First-principles data

1. low-density a-InGaZnO4 model with ρ = 4.75 g·cm⁻³, O atom (bonded to 3 Ga and 1 Zn; 2.71 Å from the defect) at an O vacancy (charge +2; the missing O was bonded to 1 In, 1 Ga and 1 Zn; nearest metals Zn at 2.0 Å, In at 2.3 Å, Ga at 2.9 Å, Zn at 3.2 Å and Ga at 3.3 Å): HSE06 on r²SCAN geometries (remark: such values missed their lab check; a learned potential made the glass) ¹⁷O quadrupole coupling constant (C_Q) 1.91 MHz